With r²SCAN, we obtain for Au at the Cu(111)/β-Si3N4(0001) coincidence interface (areal solute density 1/0.50 nm⁻², commensurate 9:1 surface cells, θ = 0°, ε(Si3N4) = -0.3%, -0.3%) (remark: this method missed its lab check; an idealized interface, with no sites tried inside the Si3N4; may not be fully relaxed; the conductor would break within itself first; the fracture surfaces are metastable; includes a transfer of charge that parted faces wouldn't have) a Rice-Wang change in the work of separation per solute atom (negative if embrittling) (solute on the Si3N4 fracture surface) of 0.98 eV and a change in the work of separation per area (solute on the Si3N4 fracture surface) of 0.32 J/m².

Calculations on Co at the coincidence boundary between Ru (0001) and WC-prototype TaN (0001) terminated by N (areal solute density 1/1.01 nm⁻², commensurate 16:13 surface cells, θ = 13.9°, ε(TaN) = 2.2%, 2.2%) with RPBE (remark: the same calculation in r2SCAN missed its lab check; an idealized interface, with no sites tried inside the TaN; the fracture surfaces are metastable) yield a Rice-Wang change in the work of separation per solute atom (negative if embrittling) (solute on the Ru fracture surface) of 0.12 eV.

With PBEsol, we obtain for C1 (CaF2-type) CoSi2 with Mo substituted on Si sites at the Σ11 (113)[1-10] symmetric tilt grain boundary (1 solute atom per 0.94 nm²) (remark: not checked against measurements; the fracture surfaces are metastable) a Rice-Wang change in the work of separation per solute atom (negative if embrittling) (solute at its most stable site on either fracture surface) of -0.62 eV.

Calculations on Sn impurity at the bcc-Mo Σ11(332)[1-10] STGB (1 solute atom per 0.93 nm²) with PBEsol (remark: only its sign in r2SCAN was checked against measurements) yield a Rice-Wang change in the work of separation per solute atom (negative if embrittling) (solute left where the cleavage finds it) of -1.30 eV.

With PBEsol, we obtain for Cl substituting for Mo at the coincidence interface of tetragonal MoSi2(110) with Ti-terminated TiN(111) (one solute atom per 0.71 nm², matched at 4:9 surface cells, rotated by 0.1°, TiN strained by 0.9% and 0.6%) (remark: the same calculation in r2SCAN missed its lab check; an idealized interface, with no sites tried inside the TiN; the conductor would break within itself first) a Rice-Wang change in the work of separation per solute atom (negative if embrittling) (solute on the MoSi2 fracture surface) of -3.20 eV.

Calculations on C at the coherent interface of Cu(111) with two sheets of h-BN (one solute atom per 0.66 nm², matched at 1:1 surface cells, rotated by 0°, BN strained by 0.7% and 0.7%) with r²SCAN+rVV10 (remark: the same calculation in r2SCAN missed its lab check; an idealized interface, with no sites tried inside the BN; may not be fully relaxed; includes a transfer of charge that parted faces wouldn't have) yield a Rice-Wang change in the work of separation per solute atom (negative if embrittling) (solute on the BN fracture surface) of 4.51 eV and a change in the work of separation per area (solute on the BN fracture surface) of 1.10 J/m².

With RPBE, we obtain for Cl substituting for Si at the coincidence interface of tetragonal MoSi2(110) with Ti(0001) (interfacial solute density of one atom per 0.71 nm², 4:9 surface cells in coincidence at 0.1°, titanium layer strained by 2.8% and 2.5%) (remark: the same calculation in r2SCAN missed its lab check; an idealized interface, with no sites tried inside the Ti; a lower structure may exist; a lower, rearranged form isn't counted; the conductor would break within itself first) a Rice-Wang change in the work of separation per solute atom (negative if embrittling) (solute on the MoSi2 fracture surface) of -3.03 eV.

Calculations on Zn substituting for Al at the Σ5 (210)[001] symmetric tilt grain boundary in L1_2-Al3Sc (1 solute atom per 1.12 nm²) with PBEsol (remark: not checked against measurements) yield a Rice-Wang change in the work of separation per solute atom (negative if embrittling) (solute at its most stable site on either fracture surface) of 0.20 eV.